{"formula": "slab model of the tetragonal HfO2 (110) surface (P42/nmc, free-standing, 6 cation layers)", "case": "indexing cell: 3.6 × 3.6 × 5.2 Å, adsorbate: O (as peroxide), coverage per face: 1 O per 26 Å² cell", "xc": "r2SCAN+rVV10", "remark": "not checked against measurements; it may have no barrier to the lower form; only metastable; the k-mesh can miss a band edge", "electron affinity from the bulk CBM, averaged over both surfaces [eV]": 2.83}
{"formula": "amorphous SiO2 with 4.1 OH per nm²", "case": "Sn atom (in C2H6NSn; bonded to N, and to 3 O of the surface) of the adsorbed product of the step O-H* + (O)2Sn(NMe2)2* → (O)3Sn(NMe2)* + HNMe2 (earlier: Sn(NMe2)4 binds at O-H and loses NMe2 as HNMe2, then the grafted group loses NMe2 as HNMe2 to another O-H), coverage 0.69 per nm²", "xc": "r2SCAN on r2SCAN+rVV10 geometries", "remark": "one small patch, and a learned potential made the glass; the surface is metastable, as it has a lower form; the product may have lower forms", "Bader charge on Sn in the ground state [e]": 2.35, "final-state Bader charge of Sn, including the core-hole charge [e]": 2.60, "Bader electron gain ΔN of the adsorbate in response to core ionization (overestimates the transferred charge)": 0.44}
{"formula": "amorphous In-Ga-Zn oxide (In:Ga:Zn = 1:1:4)", "case": "O atom (bonded to 1 Ga and 3 Zn; 3.67 Å from the defect) at an O vacancy holding one H (charge -1; as H on metal; the missing O was bonded to 1 In and 3 Zn; nearest metals Ga at 1.5 Å, In at 1.8 Å, Zn at 2.5 Å, Zn at 2.6 Å and Zn at 3.3 Å)", "xc": "LAK on r2SCAN geometries", "remark": "such values missed their lab check; a learned potential made the glass; metals trap two of the electrons, and in HSE06 such forms are almost never as stable as charge +1", "¹⁷O NMR quadrupolar coupling parameter C_Q [MHz]": 3.90}
{"formula": "reaction Ni(Cp)* + O* → Ni* + cyclo[CH(O)CHCHCHCH]* on Ni(111)", "xc": "optB88-vdW//rev-vdW-DF2", "remark": "the same calculation in rev-vdW-DF2 missed its lab check; the path may rise further; only an estimate, as no saddle converged", "E_act vs. separately adsorbed reactants [eV]": 1.60}
{"formula": "an O vacancy with added NH near the interface of amorphous HfO2 on amorphous In2O3", "case": "1.3 Å into the amorphous In2O3 from interface 1", "xc": "hybrid DFT (HSE06)", "remark": "one site in one model; not checked against measurements", "dissociation energy into the defect plus a free NH radical (positive if bound), charge 0 conserved [eV]": 4.06}
{"formula": "rutile TiO2 with 1 Al for Ti and 1 Sb for Ti in 8 formula units", "case": "lowest arrangement found, stress-free, space group Imm2, the ideal rutile cell's axes a ≤ b", "xc": "DFT (LDA)", "remark": "the same calculation in r2SCAN+rVV10 missed its lab check; functionals disagree on whether it's polar; undoped rutile TiO2 comes out much too soft", "frequency of the a-polarised soft phonon [cm^-1]": 47, "b-axis soft-mode frequency [cm^-1]": 47, "polar soft-mode frequency ω_SM along c [cm^-1]": 121, "fraction of the a-axis ionic permittivity due to the soft mode": 0.22, "soft-mode share of the b-axis lattice permittivity": 0.22, "c-axis soft-mode contribution normalized to the c-axis ionic dielectric constant": 0.64}
{"formula": "polar orthorhombic (Pca21) ZrO2 with Si on 6.25% of the cation sites", "case": "(111) film at -1% biaxial strain, one quasi-random Zr30Si2O64 cell, lowest unconstrained path found for polarization reversal in 32 formula units", "xc": "DFT (r2SCAN)", "remark": "not checked against measurements; the path passes a structure below both polar states", "switching barrier E_b [meV per formula unit]": 2.8}
{"formula": "reaction Mo(N(CH3)2)4(g) + 3 CH3CH2OH(g) → Mo(s) + HN(CH3)2(g) + 3 CH3CHO(g) + 3/2 C2H2(g) + 3 HCN(g) + 17/2 H2(g)", "xc": "ωB97M-V with measured sublimation enthalpies", "remark": "this method missed its lab check", "reaction enthalpy at 298 K [eV]": 8.75}
{"formula": "amorphous mixed oxide of indium, gallium and zinc in the atomic proportions 1:1:2", "case": "In atom (bonded to 6 O; 4.00 Å from the defect) at an O vacancy holding two H (charge +2; as one H on metal and a hydroxyl; the missing O was bonded to 3 In and 1 Zn; nearest metals Zn at 1.9 Å, In at 2.0 Å, In at 2.3 Å, In at 2.9 Å and Zn at 3.7 Å)", "xc": "HSE06 on r2SCAN geometries", "remark": "such values missed their lab check, which had only other elements; a learned potential made the glass", "¹¹⁵In nuclear quadrupole coupling constant (C_Q) [MHz]": 202}
{"formula": "CH2NH* dissociation into CH2* and NH* on the Ni/Si-terminated NiSi(111) surface", "xc": "rev-vdW-DF2", "remark": "not checked against measurements", "Δ_rE for separately adsorbed species [eV]": -0.30}
{"formula": "*SiCl2CH2CHCH2 → *SiClCH2CHCH2 + *Cl on NiSi2(111) (Si-terminated)", "xc": "harmonic transition-state theory on RPBE//rev-vdW-DF2", "log10(k_f/s⁻¹) at 200 °C": 5.0, "log10(k_f/s⁻¹) at 300 °C": 6.3, "log10(k_f/s⁻¹) at 400 °C": 7.2, "log10 of the reverse rate constant in s⁻¹ at 300 °C, per site at unit coverages": 4.6}
{"formula": "amorphous mixed oxide of indium, gallium and zinc in the atomic proportions 1:3:2", "case": "O atom (bonded to 1 Ga and 2 Zn; 3.15 Å from the defect) at interstitial H (charge -1; as a hydroxyl; nearest metals Zn at 2.5 Å, In at 2.7 Å, Ga at 2.8 Å, In at 2.8 Å and In at 3.0 Å)", "xc": "LAK on r2SCAN geometries", "remark": "such values missed their lab check; a learned potential made the glass; metals trap two of the electrons, and in HSE06 such forms are almost never as stable as charge +1; includes a lasting rearrangement of the glass; the sign means little, as η is near 1", "¹⁷O NMR quadrupolar coupling parameter C_Q [MHz]": 4.80}